First-principles data

With DFT (r2SCAN), we obtain for niobium substituting for silicon (Nb_{Si}) in beta-Si₃N₄ (P6₃/m, #176) (net spin 0 μB at charge -3 and 1 μB at charge -4, in a metastable form at charge -3) (remark: one charge is never the lowest (negative U); an unsure charge correction; such values missed their lab check) an emission FWHM at 0 K for hole capture in charge state -4 of 0.52 eV. With DD-r2SCAN, we obtain for substitutional bismuth (Bi_{Si}) in c-Si (net spin 0 μB at charge +1 and 1 μB at charge 0) (remark: depends on the cell's size; such values missed their lab check) a photoluminescence linewidth at 0 K for recombination of a conduction-band electron with the defect in charge state +1 of 0.05 eV and an emission FWHM at 0 K for hole capture in charge state 0 of 0.06 eV. With hybrid DFT (HSE06), we obtain for Ir on Ga's site in wurtzite GaN (P63mc) (net spin 1 μB at charge +1 and 2 μB at charge 0) (remark: such values missed their lab check) a photoluminescence linewidth at 0 K for recombination of a conduction-band electron with the defect in charge state +1 of 0.41 eV and an emission FWHM at 0 K for hole capture in charge state 0 of 0.40 eV. With DD-r2SCAN, we obtain for tantalum substituting for hafnium (Ta_{Hf}) in monoclinic HfO₂ (net spin 0 μB at charge +1 and 1 μB at charge 0) (remark: the host also self-traps holes; such values missed their lab check) an emission FWHM at 0 K for hole capture in charge state 0 of 0.57 eV. Calculations on an interstitial nitrogen atom (Nᵢ) in beta-Ga₂O₃ (net spin 2 μB at charge +1 and 1 μB at charge 0, in a metastable form at charge +1) with DD-r2SCAN (remark: the host also self-traps holes; such values missed their lab check) yield an emission FWHM at 0 K for hole capture in charge state 0 of 0.60 eV. Calculations on osmium substituting for aluminum (Os_{Al}) in corundum (Al₂O₃) (net spin 1 μB at charge 0 and 0 μB at charge -1) with DD-r2SCAN (remark: such values missed their lab check) yield a photoluminescence linewidth at 0 K for recombination of a conduction-band electron with the defect in charge state 0 of 0.70 eV and an emission FWHM at 0 K for hole capture in charge state -1 of 0.73 eV. Calculations on a fluorine–vacancy defect pair (Fᵢ–V_{Ge}) in zinc blende SiGe (an ordered alloy, net spin 2 μB at charge -1 and 1 μB at charge -2) with DD-r2SCAN (remark: the spin is unsure; such values missed their lab check) yield an emission FWHM at 0 K for hole capture in charge state -2 of 0.09 eV. With DFT (r2SCAN), we obtain for interstitial Ir in 4H-SiC (P63mc) (net spin 1 μB at charge 0 and 0 μB at charge -1) (remark: such values missed their lab check) a photoluminescence linewidth at 0 K for recombination of a conduction-band electron with the defect in charge state 0 of 0.33 eV and an emission FWHM at 0 K for hole capture in charge state -1 of 0.30 eV. With DFT (r2SCAN), we obtain for fluorine substituting for oxygen (F_{O}) in α-quartz SiO₂ (net spin 1 μB at charge 0 and 0 μB at charge -1, in a metastable form at charge -1) (remark: one charge is never the lowest (negative U); such values missed their lab check) an emission FWHM at 0 K for hole capture in charge state -1 of 0.68 eV. With DFT (r2SCAN), we obtain for W on Hf's site in HfZrO4 (Pc) (net spin 0 μB at charge +2 and 1 μB at charge +1) (remark: the host also self-traps holes; such values missed their lab check) an emission FWHM at 0 K for hole capture in charge state +1 of 0.50 eV. Calculations on Au on Ga's site in zinc-blende GaP (F-43m) (net spin 3 μB at charge +1 and 2 μB at charge 0) with hybrid DFT (HSE06) (remark: the spin is unsure; such values missed their lab check) yield a photoluminescence linewidth at 0 K for recombination of a conduction-band electron with the defect in charge state +1 of 0.13 eV. With HISS, we obtain for ruthenium substituting for aluminum (Ru_{Al}) in 2H-AlN (net spin 2 μB at charge -1 and 3 μB at charge -2) (remark: the spin is unsure; a lower electronic state was found; such values missed their lab check) a photoluminescence linewidth at 0 K for recombination of a conduction-band electron with the defect in charge state -1 of 0.46 eV. With HISS, we obtain for tellurium substituting for oxygen (Te_{O}) in monoclinic ZrO₂ (P2₁/c, #14) (on the O site with 3 Zr neighbours at a mean 2.09 Å, net spin 1 μB at charge +3 and 0 μB at charge +2, in a metastable form at charge +3) (remark: it has rearranged away from the named sites; one charge is never the lowest (negative U); such values missed their lab check) a photoluminescence linewidth at 0 K for recombination of a conduction-band electron with the defect in charge state +3 of 0.55 eV.